DFT results

PBEsol run on GaAlFe₆ in Amm2, #38 finished: net moment = 1.59 μB/atom
HSE06 run on MgBaGe in Pnma, #62 finished: energy of formation = -0.56 eV/atom
r2SCAN run on Ga₂Zn₂Ag₇ (010) in Imm2, #44, thickness t = 11.7 Å finished: theoretical band gap = 0.00 eV
r2SCAN+rVV10 run on AlCo₂Ta₂Sb (110) in I4̄2d, #122, thickness t = 6.1 Å finished: work function = 4.38 eV
r2SCAN run on CoNi3CuAl5 in P4mm, Pt substituting for Ni (site 1 of 3), 1 in 12 finished: density of states within about 0.4 eV of the Fermi level = 0.354 states/eV per atom, spin polarisation near the Fermi level = 0.70 %, net spin moment of the cell = 2.808 μB, largest spin moment on one atom = 0.811 μB
r2SCAN run on Zr in Fm-3m, (110) surface, 11.0 Å film finished: surface energy = 1.74 J/m2; vs measured: Zr (α (hcp), P63/mmc): mean surface energy = 1.9 J/m²
r2SCAN+rVV10 run on Rb₂HOCl (100) in P2₁/m, #11, thickness t = 12.5 Å (remark: doubtful: it includes the strain energy of another functional's geometry) finished: surface energy = 0.26 J/m2
PBEsol run on Hf5N4 in I4/m, (001) surface, 9.1 Å film finished: work function = 2.90 eV
r2SCAN+D3(BJ) run on NbRbOBr₄ in C2, #5 finished: lattice constant a = 13.17 Å, lattice constant b = 4.047 Å, lattice constant c = 7.856 Å
r2SCAN+D3(BJ) run on Ga₃ZnIr₄Ca₂ in P4̄m2, #115, neutral Ir vacancy (site 2 of 3), supercell of 40 atoms finished: density of states within about 0.4 eV of the Fermi level = 0.374 states/eV per atom
HSE06 run on Ga₃ZnLa in I4mm, #107, Al incorporated on the Ga sublattice (5-fold site), 1/15 substitution (remark: doubtful: it includes the strain energy of another functional's geometry) finished: substitution energy = 0.21 eV
HSE06 run on Y6AsBi3Sb2 in C2 (remark: doubtful: it includes the strain energy of another functional's geometry) finished: energy of formation = -1.32 eV/atom
HSE12s run on Ge2Sb4STe7 in Cm finished: theoretical gap between filled and empty levels = 0.087 eV
MACE-MPA-0 (machine-learned potential) run on Hf₅Si₃ in P6₃/mcm, #193, Pb incorporated on the Si sublattice, 1/12 substitution finished: substitution energy = 2.53 eV
r2SCAN run on ZrSrSb₂O₈ in Cmmm, #65 finished: volume = 13.3 Å³/atom
r2SCAN run on Cd4ZnS5 in Imm2 finished: theoretical smallest direct gap = 1.650 eV
r2SCAN run on AgBa₄Ge in C2/c, #15 finished: volume = 43.5 Å³/atom
r2SCAN run on CoOsBaO₆ in P312, #149 (remark: doubtful) finished: hole mass (harmonic mean over directions) = 1.987 m_e
r2SCAN+rVV10 run on WAs (110) in I4₁md, #109, thickness t = 7.1 Å finished: density of states within about 0.2 eV of the Fermi level = 0.504 states/eV per atom
r2SCAN run on VPdTe4, Cr substituting for V in a sheet, 1 in 6 (remark: doubtful) finished: substitution energy = 0.37 eV
rVV10 run on Pt₂Sn₃S₁₀ in C2/m, #12, two-dimensional crystal, 2 layers thick finished: hole mass (harmonic mean over directions) = 1.130 m_e
MACE-MPA-0 (machine-learned potential) run on Al₄PdPt₃Sr₂ in P4̄m2, #115, neutral Al vacancy (site 1 of 3), 30-atom supercell, elemental reference states finished: defect formation energy = 1.92 eV
HSE06 run on InRh₃Mg₂ in P4/mmm, #123 (remark: doubtful: it includes the strain energy of another functional's geometry) finished: energy of formation = -0.67 eV/atom
HSEsol run on GaPdRuZr (100) in I4̄m2, #119, thickness t = 8.4 Å finished: work function = 3.98 eV